Relaxed structures from a DFT study of HfCp(NMe2)3 adsorbed on hydroxylated monoclinic HfO2(001), with 7.6 bridging OH per nm²

They can include metastable forms and reference structures, such as a clean host or a free molecule. Learned potentials proposed many of the starting structures, and made any amorphous part.

A slab (C11H39Hf33N3O72), relaxed in r2SCAN+rVV10 with the first 36 atoms held:
158
Lattice="10.179 0 0 0 10.3684 0 0 0 35" pbc="T T F"
H 3.292 1.962 5
H 8.381 1.962 5.001
H 3.289 7.146 5
H 8.379 7.145 5
O 3.831 1.323 5.473
O 8.92 1.323 5.473
O 3.829 6.508 5.472
O 8.919 6.507 5.472
H 0.565 0.193 5.641
H 5.654 0.192 5.641
H 0.564 5.377 5.64
H 5.653 5.374 5.643
O 4.339 3.885 5.775
O 9.429 3.885 5.775
O 4.34 9.069 5.774
O 9.429 9.069 5.774
O 1.188 0.791 6.1
O 6.277 0.791 6.099
O 1.187 5.975 6.099
O 6.276 5.973 6.1
Hf 2.993 4.966 6.691
Hf 8.083 4.966 6.691
Hf 2.994 10.15 6.691
Hf 8.083 10.15 6.691
Hf 5.069 2.405 6.925
Hf 10.159 2.406 6.925
Hf 5.069 7.59 6.924
Hf 10.158 7.59 6.924
O 1.733 3.438 7.218
O 6.823 3.437 7.218
O 1.733 8.621 7.218
O 6.823 8.621 7.218
O 3.591 1.225 8.029
O 8.681 1.225 8.029
O 3.591 6.409 8.028
O 8.681 6.409 8.028
O 4.037 3.884 8.302
O 9.123 3.888 8.307
O 4.044 9.074 8.301
O 9.119 9.075 8.323
O 5.907 1.645 8.842
O 0.806 6.843 8.848
O 5.901 6.835 8.834
O 0.797 1.662 8.855
Hf 2.466 2.766 9.194
Hf 7.559 2.769 9.206
Hf 2.466 7.96 9.194
Hf 7.544 7.965 9.208
Hf 4.702 5.394 9.642
Hf 4.716 0.208 9.656
Hf 9.782 0.219 9.67
Hf 9.785 5.4 9.65
O 1.308 4.277 9.917
O 6.393 4.255 9.931
O 1.312 9.48 9.901
O 6.411 9.463 9.96
O 3.144 1.321 10.583
O 3.127 6.502 10.586
O 8.215 6.52 10.591
O 8.2 1.33 10.655
O 3.633 9.011 10.838
O 3.623 3.831 10.855
O 8.718 3.823 10.864
O 8.71 9.036 10.909
O 5.453 6.063 11.506
O 0.337 0.865 11.566
O 5.453 0.885 11.569
O 0.321 6.04 11.555
Hf 2.037 4.935 11.792
Hf 7.163 4.953 11.801
Hf 2.06 10.126 11.787
Hf 7.165 10.142 11.877
Hf 4.298 7.561 12.231
Hf 4.284 2.403 12.254
Hf 9.36 2.387 12.306
Hf 9.362 7.589 12.277
O 0.919 8.593 12.499
O 0.876 3.44 12.572
O 5.956 3.516 12.63
O 5.998 8.639 12.56
O 2.726 1.273 13.126
O 2.705 6.449 13.136
O 7.8 6.448 13.161
O 7.764 1.288 13.333
O 3.162 3.938 13.404
O 8.272 3.952 13.402
O 3.193 9.112 13.366
O 8.287 9.167 13.54
O 5.003 6.897 14.2
O 4.981 1.815 14.286
O 10.05 1.807 14.316
O 10.076 6.987 14.269
Hf 1.686 7.925 14.441
Hf 1.682 2.74 14.504
Hf 6.756 2.801 14.513
Hf 6.706 8.034 14.538
Hf 3.825 0.159 14.71
Hf 3.733 5.393 14.742
Hf 8.815 5.432 14.762
Hf 8.846 0.269 14.997
O 0.534 9.639 15.011
O 0.521 4.46 15.219
O 5.519 9.509 15.173
O 5.554 4.443 15.308
H 1.155 10.317 15.373
O 2.407 1.228 15.636
H 1.135 5.107 15.629
H 6.193 5.115 15.634
O 2.401 6.469 15.689
O 7.498 6.551 15.733
O 8.017 3.859 15.851
O 2.892 8.996 15.931
O 7.354 1.356 16.028
O 2.927 3.811 15.974
H 3.442 8.264 16.227
O 7.992 9.082 16.178
H 3.549 3.14 16.269
H 8.507 8.305 16.426
H 5.874 9.951 16.688
H 7.771 3.616 16.82
H 9.729 2.798 16.957
H 1.12 2.001 17.138
H 4.443 1.222 17.21
H 1.249 9.9 17.154
N 9.648 0.693 17.304
C 0.089 2.02 17.5
H 5.342 2.959 17.495
H 4.874 8.188 17.683
N 5.811 10.074 17.733
C 0.404 10.052 17.818
H 3.682 10.136 17.833
C 4.542 0.429 17.953
H 5.773 4.588 17.962
H 6.614 8.144 17.99
H 10.083 9.092 17.965
Hf 7.661 1.041 18.074
N 7.305 3.162 18.236
C 5.896 3.533 18.236
C 5.696 8.683 18.21
H 0.146 2.28 18.569
H 7.876 5.148 18.577
H 0.827 0.004 18.773
H 4.505 0.896 18.938
H 9.104 3.955 19.005
C 8.034 4.152 19.016
H 5.415 3.388 19.217
H 5.483 8.64 19.277
H 7.765 8.726 19.946
H 7.702 4.201 20.064
C 7.796 9.789 20.121
H 9.963 10.188 20.22
C 8.959 0.196 20.266
C 6.69 0.275 20.37
H 5.655 10.352 20.409
C 8.587 1.522 20.537
C 7.177 1.565 20.617
H 9.26 2.349 20.702
H 6.576 2.434 20.836

A slab (C11H39Hf33N3O72), relaxed in r2SCAN+rVV10 with the first 36 atoms held:
158
Lattice="10.179 0 0 0 10.3684 0 0 0 35" pbc="T T F"
H 3.292 1.962 5
H 8.381 1.962 5.001
H 3.289 7.146 5
H 8.379 7.145 5
O 3.831 1.323 5.473
O 8.92 1.323 5.473
O 3.829 6.508 5.472
O 8.919 6.507 5.472
H 0.565 0.193 5.641
H 5.654 0.192 5.641
H 0.564 5.377 5.64
H 5.653 5.374 5.643
O 4.339 3.885 5.775
O 9.429 3.885 5.775
O 4.34 9.069 5.774
O 9.429 9.069 5.774
O 1.188 0.791 6.1
O 6.277 0.791 6.099
O 1.187 5.975 6.099
O 6.276 5.973 6.1
Hf 2.993 4.966 6.691
Hf 8.083 4.966 6.691
Hf 2.994 10.15 6.691
Hf 8.083 10.15 6.691
Hf 5.069 2.405 6.925
Hf 10.159 2.406 6.925
Hf 5.069 7.59 6.924
Hf 10.158 7.59 6.924
O 1.733 3.438 7.218
O 6.823 3.437 7.218
O 1.733 8.621 7.218
O 6.823 8.621 7.218
O 3.591 1.225 8.029
O 8.681 1.225 8.029
O 3.591 6.409 8.028
O 8.681 6.409 8.028
O 4.035 3.885 8.305
O 9.124 3.887 8.307
O 4.042 9.075 8.305
O 9.123 9.073 8.319
O 0.803 1.658 8.849
O 5.899 1.657 8.846
O 0.809 6.84 8.841
O 5.897 6.841 8.846
Hf 2.466 2.767 9.196
Hf 7.559 2.768 9.201
Hf 2.464 7.962 9.195
Hf 7.546 7.967 9.21
Hf 4.697 5.395 9.646
Hf 9.787 5.401 9.648
Hf 4.715 0.211 9.657
Hf 9.79 0.215 9.666
O 1.306 4.27 9.923
O 6.393 4.261 9.93
O 1.318 9.475 9.915
O 6.421 9.484 9.936
O 3.14 1.324 10.595
O 8.208 1.327 10.632
O 3.128 6.512 10.589
O 8.215 6.517 10.594
O 3.618 3.83 10.861
O 8.709 3.829 10.864
O 3.64 9.018 10.852
O 8.72 9.038 10.9
O 5.43 6.037 11.528
O 0.339 6.055 11.534
O 0.348 0.873 11.56
O 5.443 0.871 11.577
Hf 2.046 4.94 11.799
Hf 7.15 4.95 11.796
Hf 2.071 10.129 11.81
Hf 7.161 10.134 11.867
Hf 4.3 7.578 12.235
Hf 4.267 2.393 12.264
Hf 9.355 2.382 12.279
Hf 9.39 7.593 12.264
O 0.933 8.603 12.516
O 6.061 8.55 12.488
O 0.852 3.479 12.587
O 5.95 3.502 12.621
O 2.736 6.453 13.145
O 2.704 1.283 13.155
O 7.805 6.451 13.161
O 7.764 1.288 13.26
O 8.261 3.947 13.418
O 3.153 3.953 13.413
O 3.211 9.139 13.407
O 8.317 9.142 13.534
O 5.015 6.922 14.244
O 10.102 6.941 14.223
O 4.93 1.849 14.287
O 10.02 1.809 14.278
Hf 1.643 2.774 14.522
Hf 6.729 2.774 14.488
Hf 1.724 7.892 14.461
Hf 6.772 7.925 14.466
Hf 8.863 5.404 14.745
Hf 3.71 0.237 14.815
Hf 3.738 5.379 14.777
O 5.636 9.663 14.883
Hf 8.911 0.259 14.955
O 0.523 9.549 15.075
H 6.212 0.001 15.259
O 0.498 4.447 15.287
O 5.563 4.423 15.357
H 1.115 10.194 15.533
O 2.227 1.245 15.64
H 1.138 5.108 15.655
H 6.202 5.098 15.668
O 2.33 6.388 15.681
O 7.555 6.512 15.724
O 7.246 1.206 15.823
O 8.009 3.804 15.879
O 2.956 8.94 15.858
O 2.937 3.791 15.965
O 7.813 9.067 16.163
H 3.471 3.127 16.409
H 8.259 8.294 16.534
H 5.139 1.341 16.574
H 7.735 3.88 16.798
H 3.038 8.788 16.806
H 9.441 2.719 17.011
H 5.424 8.993 17.105
N 9.492 0.603 17.192
H 0.877 2.03 17.242
C 4.696 0.752 17.368
C 10.004 1.95 17.528
H 0.029 8.996 17.553
H 1.275 10.251 17.559
C 4.996 9.757 17.738
Hf 7.354 0.357 17.846
H 6.037 3.189 17.813
C 0.241 10.025 17.837
H 8.773 7.666 18.179
C 3.88 1.292 18.389
H 3.529 2.314 18.447
H 9.952 2.132 18.607
H 7.269 4.102 18.731
C 6.578 3.238 18.76
C 4.292 9.492 18.927
H 0.175 10.097 18.93
N 7.279 2.008 19.045
C 8.305 7.894 19.137
N 7.74 9.222 19.185
C 3.624 0.295 19.327
H 7.532 7.129 19.308
H 4.274 8.54 19.438
H 5.83 3.468 19.534
H 9.078 7.755 19.908
H 3.02 0.405 20.217
C 7.995 2.13 20.301
H 8.663 3.004 20.293
H 8.609 1.248 20.493
C 7.11 9.404 20.488
H 6.56 10.344 20.544
H 6.384 8.603 20.683
H 7.305 2.256 21.148
H 7.854 9.387 21.298

A slab (C11H39Hf33N3O72), relaxed in r2SCAN+rVV10 with the first 36 atoms held:
158
Lattice="10.179 0 0 0 10.3684 0 0 0 35" pbc="T T F"
H 3.292 1.962 5
H 8.381 1.962 5.001
H 3.289 7.146 5
H 8.379 7.145 5
O 3.831 1.323 5.473
O 8.92 1.323 5.473
O 3.829 6.508 5.472
O 8.919 6.507 5.472
H 0.565 0.193 5.641
H 5.654 0.192 5.641
H 0.564 5.377 5.64
H 5.653 5.374 5.643
O 4.339 3.885 5.775
O 9.429 3.885 5.775
O 4.34 9.069 5.774
O 9.429 9.069 5.774
O 1.188 0.791 6.1
O 6.277 0.791 6.099
O 1.187 5.975 6.099
O 6.276 5.973 6.1
Hf 2.993 4.966 6.691
Hf 8.083 4.966 6.691
Hf 2.994 10.15 6.691
Hf 8.083 10.15 6.691
Hf 5.069 2.405 6.925
Hf 10.159 2.406 6.925
Hf 5.069 7.59 6.924
Hf 10.158 7.59 6.924
O 1.733 3.438 7.218
O 6.823 3.437 7.218
O 1.733 8.621 7.218
O 6.823 8.621 7.218
O 3.591 1.225 8.029
O 8.681 1.225 8.029
O 3.591 6.409 8.028
O 8.681 6.409 8.028
O 4.042 3.887 8.304
O 9.121 3.89 8.315
O 4.037 9.071 8.305
O 9.121 9.07 8.313
O 5.902 1.647 8.836
O 0.808 1.654 8.846
O 0.802 6.842 8.846
O 5.908 6.83 8.838
Hf 2.466 2.775 9.196
Hf 7.548 2.779 9.205
Hf 2.464 7.953 9.194
Hf 7.557 7.953 9.209
Hf 4.698 0.215 9.648
Hf 9.787 0.216 9.655
Hf 4.717 5.393 9.655
Hf 9.782 5.403 9.661
O 1.311 4.29 9.906
O 6.39 9.442 9.94
O 1.303 9.453 9.927
O 6.405 4.269 9.959
O 3.129 1.323 10.592
O 8.214 1.332 10.594
O 3.14 6.509 10.585
O 8.205 6.511 10.64
O 3.632 3.831 10.849
O 8.715 3.849 10.882
O 3.621 9.022 10.86
O 8.71 9.01 10.884
O 0.333 0.865 11.547
O 5.453 0.888 11.523
O 0.341 6.058 11.555
O 5.454 6.074 11.551
Hf 2.055 4.941 11.789
Hf 2.042 10.123 11.804
Hf 7.154 10.133 11.804
Hf 7.169 4.957 11.867
Hf 4.297 2.392 12.249
Hf 4.278 7.581 12.245
Hf 9.378 2.418 12.263
Hf 9.361 7.558 12.312
O 0.92 3.421 12.517
O 5.992 3.469 12.587
O 0.86 8.653 12.594
O 5.953 8.695 12.621
O 2.702 6.462 13.131
O 2.715 1.267 13.15
O 7.804 1.28 13.161
O 7.759 6.473 13.3
O 3.187 3.936 13.385
O 3.159 9.126 13.418
O 8.315 3.97 13.476
O 8.262 9.13 13.45
O 4.989 1.766 14.25
O 4.978 6.959 14.226
O 10.077 1.783 14.256
O 10.045 6.987 14.299
Hf 1.687 2.74 14.477
Hf 6.794 2.751 14.504
Hf 1.663 7.943 14.519
Hf 6.729 7.964 14.514
Hf 3.743 5.384 14.72
Hf 3.735 0.215 14.766
Hf 8.836 0.23 14.758
Hf 8.87 5.416 15.003
O 0.574 4.444 15.069
O 5.571 4.418 15.208
O 0.488 9.632 15.26
O 5.562 9.63 15.303
H 1.164 5.075 15.538
H 6.177 5.123 15.54
H 6.206 10.36 15.53
O 2.397 6.442 15.649
O 7.388 1.193 15.69
O 2.404 1.306 15.707
H 1.114 10.244 15.702
O 8.013 3.739 15.926
O 7.24 6.454 15.904
O 2.89 9.026 15.945
O 2.936 3.836 15.952
O 8.011 9.001 15.954
H 3.45 3.124 16.344
H 4.78 7.469 16.391
H 3.238 8.522 16.685
H 7.56 9.301 16.748
H 7.779 3.767 16.896
H 0.929 7.025 16.939
H 9.573 7.922 16.955
N 9.394 5.813 17.215
H 5.362 3.611 17.354
C 10.118 7.089 17.394
C 4.962 7.262 17.431
H 1.079 4.841 17.538
H 9.842 3.803 17.745
H 4.05 5.259 17.704
C 0.045 4.812 17.899
H 6.223 2.244 18.062
C 4.608 6.089 18.111
Hf 7.272 6.186 18.075
H 5.931 9.146 18.137
C 5.908 3.282 18.235
C 5.606 8.136 18.343
N 7.079 4.124 18.466
H 0.107 7.274 18.456
H 8.733 8.888 18.8
H 0.086 5.029 18.975
H 5.224 3.286 19.096
H 8.234 2.506 19.188
C 7.86 3.484 19.522
C 5.009 6.239 19.465
C 5.584 7.507 19.61
N 8.304 7.019 19.683
H 8.717 4.082 19.82
C 8.664 8.415 19.782
H 4.87 5.51 20.25
H 9.639 8.559 20.272
H 7.241 3.309 20.415
H 7.922 8.982 20.374
H 5.968 7.927 20.526
H 7.587 5.524 20.992
C 8.139 6.466 21.009
H 9.108 6.269 21.492
H 7.583 7.149 21.675

A slab (C11H39Hf33N3O72), relaxed in r2SCAN+rVV10 with the first 36 atoms held:
158
Lattice="10.179 0 0 0 10.3684 0 0 0 35" pbc="T T F"
H 3.292 1.962 5
H 8.381 1.962 5.001
H 3.289 7.146 5
H 8.379 7.145 5
O 3.831 1.323 5.473
O 8.92 1.323 5.473
O 3.829 6.508 5.472
O 8.919 6.507 5.472
H 0.565 0.193 5.641
H 5.654 0.192 5.641
H 0.564 5.377 5.64
H 5.653 5.374 5.643
O 4.339 3.885 5.775
O 9.429 3.885 5.775
O 4.34 9.069 5.774
O 9.429 9.069 5.774
O 1.188 0.791 6.1
O 6.277 0.791 6.099
O 1.187 5.975 6.099
O 6.276 5.973 6.1
Hf 2.993 4.966 6.691
Hf 8.083 4.966 6.691
Hf 2.994 10.15 6.691
Hf 8.083 10.15 6.691
Hf 5.069 2.405 6.925
Hf 10.159 2.406 6.925
Hf 5.069 7.59 6.924
Hf 10.158 7.59 6.924
O 1.733 3.438 7.218
O 6.823 3.437 7.218
O 1.733 8.621 7.218
O 6.823 8.621 7.218
O 3.591 1.225 8.029
O 8.681 1.225 8.029
O 3.591 6.409 8.028
O 8.681 6.409 8.028
O 4.035 3.888 8.31
O 9.124 3.887 8.311
O 4.034 9.071 8.313
O 9.124 9.072 8.313
O 0.815 1.644 8.836
O 5.904 1.644 8.837
O 0.814 6.828 8.836
O 5.903 6.83 8.837
Hf 2.464 2.772 9.201
Hf 7.553 2.772 9.203
Hf 2.462 7.955 9.204
Hf 7.553 7.955 9.203
Hf 4.701 0.215 9.656
Hf 9.79 0.217 9.656
Hf 4.699 5.402 9.655
Hf 9.788 5.401 9.655
O 1.296 4.258 9.945
O 6.39 4.265 9.941
O 1.3 9.444 9.947
O 6.39 9.442 9.947
O 3.13 1.325 10.597
O 8.22 1.325 10.597
O 3.129 6.511 10.599
O 8.218 6.511 10.598
O 3.622 3.837 10.868
O 8.712 3.838 10.874
O 3.624 9.022 10.881
O 8.715 9.021 10.881
O 0.362 0.899 11.538
O 5.45 0.894 11.534
O 0.358 6.084 11.536
O 5.447 6.084 11.541
Hf 2.056 4.948 11.816
Hf 7.146 4.949 11.817
Hf 2.057 10.13 11.823
Hf 7.149 10.133 11.822
Hf 4.286 2.397 12.264
Hf 9.378 2.399 12.274
Hf 4.29 7.586 12.278
Hf 9.379 7.585 12.275
O 0.861 3.508 12.627
O 5.958 3.491 12.602
O 0.875 8.674 12.619
O 5.958 8.687 12.627
O 2.712 1.285 13.17
O 7.8 1.281 13.17
O 2.713 6.464 13.176
O 7.803 6.468 13.174
O 3.176 3.949 13.419
O 8.262 3.949 13.433
O 3.178 9.139 13.449
O 8.268 9.134 13.448
O 4.987 1.764 14.265
O 10.073 1.77 14.27
O 10.096 6.934 14.28
O 4.992 6.96 14.282
Hf 1.687 2.752 14.54
Hf 6.758 2.76 14.528
Hf 1.686 7.938 14.546
Hf 6.766 7.951 14.546
Hf 3.738 0.223 14.804
Hf 8.834 0.221 14.804
Hf 3.756 5.38 14.78
Hf 8.835 5.394 14.787
O 0.476 4.394 15.349
O 5.622 4.45 15.264
O 0.492 9.576 15.299
O 5.572 9.588 15.338
O 2.301 1.225 15.697
O 7.443 1.278 15.707
H 1.122 5.033 15.723
H 6.241 5.106 15.661
O 2.409 6.463 15.731
O 7.474 6.461 15.718
H 1.114 10.248 15.669
H 6.194 10.223 15.757
O 2.978 3.788 15.913
O 8.026 3.827 15.996
O 2.943 9.017 16.009
O 8.016 9.026 16.007
H 8.601 3.143 16.353
H 3.525 8.358 16.397
H 8.566 8.38 16.458
H 3.166 3.439 16.822
H 9.947 1.299 16.949
H 4.933 1.731 17.125
H 5.418 3.986 17.621
H 9.952 4.424 17.88
H 1.564 9.953 17.859
H 3.682 0.85 18.027
C 9.743 1.387 18.036
H 2.142 5.639 17.995
C 4.425 1.646 18.103
H 9.209 2.326 18.187
H 9.058 0.569 18.298
N 3.806 2.913 18.474
C 4.825 3.953 18.543
H 4.374 4.934 18.695
N 0.788 1.338 18.792
H 5.196 1.339 18.825
C 0.353 4.581 18.776
C 1.609 5.223 18.841
C 1.284 10.332 18.849
H 0.514 9.663 19.263
H 5.533 3.777 19.368
Hf 2.015 2.796 19.539
H 2.161 10.264 19.497
C 10.173 4.178 20.087
C 2.031 5.215 20.192
H 9.274 3.648 20.365
H 2.958 5.619 20.574
C 1.03 4.574 20.965
H 4.662 2.557 21.104
N 2.692 1.842 21.207
H 0.821 0.998 21.647
C 3.995 2.044 21.8
H 1.062 4.407 22.031
H 4.465 1.086 22.069
C 1.797 1.155 22.114
H 2.195 0.168 22.395
H 3.941 2.645 22.723
H 1.641 1.719 23.048

A slab (C11H39Hf33N3O72), relaxed in r2SCAN+rVV10 with the first 36 atoms held:
158
Lattice="10.179 0 0 0 10.3684 0 0 0 35" pbc="T T F"
H 3.292 1.962 5
H 8.381 1.962 5.001
H 3.289 7.146 5
H 8.379 7.145 5
O 3.831 1.323 5.473
O 8.92 1.323 5.473
O 3.829 6.508 5.472
O 8.919 6.507 5.472
H 0.565 0.193 5.641
H 5.654 0.192 5.641
H 0.564 5.377 5.64
H 5.653 5.374 5.643
O 4.339 3.885 5.775
O 9.429 3.885 5.775
O 4.34 9.069 5.774
O 9.429 9.069 5.774
O 1.188 0.791 6.1
O 6.277 0.791 6.099
O 1.187 5.975 6.099
O 6.276 5.973 6.1
Hf 2.993 4.966 6.691
Hf 8.083 4.966 6.691
Hf 2.994 10.15 6.691
Hf 8.083 10.15 6.691
Hf 5.069 2.405 6.925
Hf 10.159 2.406 6.925
Hf 5.069 7.59 6.924
Hf 10.158 7.59 6.924
O 1.733 3.438 7.218
O 6.823 3.437 7.218
O 1.733 8.621 7.218
O 6.823 8.621 7.218
O 3.591 1.225 8.029
O 8.681 1.225 8.029
O 3.591 6.409 8.028
O 8.681 6.409 8.028
O 4.035 3.885 8.304
O 9.124 3.887 8.307
O 4.042 9.075 8.305
O 9.124 9.073 8.318
O 0.802 1.659 8.85
O 5.899 1.657 8.846
O 0.809 6.84 8.843
O 5.897 6.841 8.847
Hf 2.466 2.767 9.196
Hf 7.559 2.767 9.201
Hf 2.464 7.962 9.196
Hf 7.547 7.967 9.209
Hf 4.697 5.394 9.646
Hf 9.787 5.4 9.648
Hf 4.715 0.211 9.657
Hf 9.79 0.214 9.666
O 1.306 4.271 9.922
O 6.393 4.26 9.93
O 1.32 9.477 9.913
O 6.422 9.485 9.934
O 3.14 1.323 10.593
O 8.208 1.326 10.632
O 3.128 6.511 10.589
O 8.215 6.516 10.594
O 3.618 3.828 10.86
O 8.709 3.828 10.865
O 3.64 9.017 10.853
O 8.721 9.036 10.897
O 5.429 6.033 11.53
O 0.338 6.05 11.535
O 0.346 0.87 11.564
O 5.442 0.869 11.578
Hf 2.048 4.94 11.797
Hf 7.149 4.948 11.797
Hf 2.073 10.129 11.811
Hf 7.159 10.132 11.864
Hf 4.3 7.577 12.235
Hf 4.268 2.393 12.264
Hf 9.352 2.381 12.28
Hf 9.392 7.592 12.261
O 6.064 8.543 12.481
O 0.94 8.594 12.509
O 0.851 3.477 12.584
O 5.952 3.5 12.623
O 2.736 6.453 13.146
O 2.707 1.284 13.152
O 7.809 6.449 13.16
O 7.761 1.284 13.262
O 8.261 3.943 13.424
O 3.153 3.955 13.41
O 3.213 9.14 13.41
O 8.32 9.139 13.524
O 5.016 6.924 14.243
O 10.101 6.942 14.227
O 10.014 1.814 14.279
O 4.924 1.855 14.292
Hf 1.642 2.773 14.514
Hf 6.725 2.773 14.496
Hf 1.725 7.894 14.462
Hf 6.777 7.921 14.461
Hf 8.863 5.401 14.746
Hf 3.717 0.235 14.821
Hf 3.737 5.381 14.775
Hf 8.904 0.253 14.944
O 5.652 9.67 14.864
O 0.528 9.559 15.051
H 6.217 0.006 15.264
O 0.498 4.443 15.292
O 5.562 4.427 15.359
H 1.121 10.222 15.488
O 2.209 1.234 15.623
H 6.199 5.114 15.649
H 1.138 5.107 15.656
O 2.329 6.388 15.682
O 7.541 6.497 15.718
O 7.243 1.208 15.828
O 8.004 3.802 15.894
O 2.969 8.936 15.864
O 2.938 3.787 15.961
O 7.831 9.062 16.15
H 3.507 3.14 16.386
H 8.326 8.327 16.536
H 5.074 1.46 16.657
H 7.673 3.93 16.788
H 3.065 8.762 16.807
H 9.517 2.687 16.989
H 5.579 9.114 17.041
N 9.508 0.574 17.177
H 0.927 1.96 17.254
C 4.621 0.767 17.359
C 10.05 1.905 17.523
H 1.25 10.091 17.475
H 10.088 8.935 17.612
C 5.098 9.814 17.71
C 0.221 9.96 17.817
Hf 7.404 0.415 17.871
H 7.024 7.63 18.113
C 3.681 1.143 18.338
H 3.188 2.103 18.402
H 8.453 3.696 18.505
H 9.979 2.085 18.604
C 4.358 9.401 18.84
H 6.765 4.094 18.936
H 0.229 10.096 18.904
H 8.503 7.282 19.024
C 7.558 7.854 19.037
N 7.273 2.046 19.074
C 3.505 0.075 19.224
C 7.625 3.442 19.166
N 7.788 9.271 19.205
H 4.443 8.432 19.314
H 6.959 7.45 19.869
H 2.834 0.063 20.072
H 6.026 0.661 20.098
H 5.438 2.315 20.108
C 6.35 1.706 20.156
H 7.947 3.703 20.185
C 8.374 9.521 20.507
H 8.614 0.21 20.635
H 9.307 8.951 20.641
H 6.823 1.856 21.136
H 7.694 9.223 21.319

A slab (C11H39Hf33N3O72), relaxed in r2SCAN+rVV10 with the first 36 atoms held:
158
Lattice="10.179 0 0 0 10.3684 0 0 0 35" pbc="T T F"
H 3.292 1.962 5
H 8.381 1.962 5.001
H 3.289 7.146 5
H 8.379 7.145 5
O 3.831 1.323 5.473
O 8.92 1.323 5.473
O 3.829 6.508 5.472
O 8.919 6.507 5.472
H 0.565 0.193 5.641
H 5.654 0.192 5.641
H 0.564 5.377 5.64
H 5.653 5.374 5.643
O 4.339 3.885 5.775
O 9.429 3.885 5.775
O 4.34 9.069 5.774
O 9.429 9.069 5.774
O 1.188 0.791 6.1
O 6.277 0.791 6.099
O 1.187 5.975 6.099
O 6.276 5.973 6.1
Hf 2.993 4.966 6.691
Hf 8.083 4.966 6.691
Hf 2.994 10.15 6.691
Hf 8.083 10.15 6.691
Hf 5.069 2.405 6.925
Hf 10.159 2.406 6.925
Hf 5.069 7.59 6.924
Hf 10.158 7.59 6.924
O 1.733 3.438 7.218
O 6.823 3.437 7.218
O 1.733 8.621 7.218
O 6.823 8.621 7.218
O 3.591 1.225 8.029
O 8.681 1.225 8.029
O 3.591 6.409 8.028
O 8.681 6.409 8.028
O 4.035 3.885 8.304
O 9.125 3.887 8.304
O 4.042 9.075 8.306
O 9.124 9.075 8.318
O 5.899 1.657 8.846
O 0.809 6.841 8.843
O 5.897 6.841 8.847
O 0.801 1.659 8.853
Hf 2.467 2.766 9.198
Hf 7.56 2.767 9.199
Hf 2.462 7.964 9.197
Hf 7.547 7.967 9.208
Hf 4.695 5.395 9.645
Hf 9.789 5.398 9.646
Hf 4.715 0.211 9.659
Hf 9.791 0.215 9.669
O 1.308 4.27 9.923
O 6.391 4.259 9.927
O 1.319 9.48 9.918
O 6.423 9.486 9.933
O 3.139 1.323 10.598
O 8.207 1.326 10.635
O 3.126 6.512 10.588
O 8.218 6.515 10.589
O 3.618 3.827 10.861
O 8.711 3.824 10.854
O 3.639 9.02 10.855
O 8.722 9.034 10.894
O 0.338 6.047 11.535
O 5.425 6.035 11.529
O 0.342 0.869 11.577
O 5.444 0.869 11.577
Hf 2.049 4.94 11.798
Hf 7.147 4.949 11.788
Hf 2.073 10.131 11.818
Hf 7.162 10.133 11.863
Hf 4.297 7.58 12.234
Hf 4.271 2.391 12.268
Hf 9.348 2.389 12.282
Hf 9.396 7.593 12.257
O 6.061 8.549 12.479
O 0.947 8.587 12.507
O 0.85 3.478 12.592
O 5.947 3.499 12.624
O 2.741 6.45 13.146
O 7.81 6.459 13.147
O 2.704 1.288 13.165
O 7.765 1.282 13.269
O 3.156 3.956 13.412
O 8.248 3.958 13.39
O 3.215 9.145 13.417
O 8.323 9.144 13.518
O 5.013 6.929 14.238
O 10.109 6.935 14.227
O 4.931 1.848 14.294
O 9.993 1.842 14.316
Hf 6.775 7.92 14.449
Hf 1.648 2.773 14.517
Hf 6.734 2.77 14.5
Hf 1.731 7.886 14.459
Hf 8.852 5.407 14.736
Hf 3.711 0.24 14.84
Hf 3.761 5.374 14.775
O 5.65 9.669 14.875
Hf 8.903 0.248 14.952
O 0.532 9.569 15.036
O 0.484 4.425 15.318
H 6.216 10.367 15.277
O 5.61 4.421 15.352
H 1.124 10.236 15.473
O 2.189 1.236 15.639
H 1.127 5.085 15.681
H 6.234 5.067 15.748
O 2.347 6.376 15.674
O 7.527 6.485 15.697
O 7.275 1.211 15.856
O 8.059 3.791 15.901
O 2.961 8.929 15.866
O 2.954 3.78 15.955
H 8.787 3.21 16.148
O 7.837 9.031 16.129
H 3.498 3.132 16.409
H 8.316 8.287 16.52
H 5.104 1.411 16.576
H 3.041 8.751 16.809
H 5.432 9.035 17.045
N 9.506 0.555 17.248
H 0.687 2.214 17.211
C 4.629 0.764 17.306
H 1.303 10.158 17.443
H 0.023 8.925 17.515
C 9.964 1.873 17.729
H 9.185 2.631 17.655
C 5.069 9.809 17.709
C 0.289 9.947 17.793
Hf 7.386 0.25 17.899
H 7.082 3.275 17.877
H 6.772 7.509 18.054
C 3.814 1.261 18.342
H 3.391 2.256 18.391
H 0.03 1.82 18.798
H 8.284 6.987 18.799
C 6.887 3.089 18.934
C 7.407 7.643 18.93
C 4.427 9.526 18.934
H 0.319 10.004 18.885
H 5.856 3.411 19.144
N 7.79 9.026 19.115
C 3.674 0.275 19.321
N 7.061 1.689 19.281
H 7.561 3.735 19.516
H 4.498 8.586 19.465
H 6.856 7.264 19.804
H 3.097 0.365 20.23
H 9.48 8.524 20.287
C 8.581 9.157 20.323
H 8.907 10.189 20.477
C 6.677 1.474 20.664
H 5.655 1.84 20.833
H 6.69 0.416 20.916
H 8.006 8.852 21.211
H 7.345 2.013 21.354
